DFT results

Pt$_2$MnGa (Fm$\bar{3}$m, no. 225) / WC / calculated band gap 0.00 eV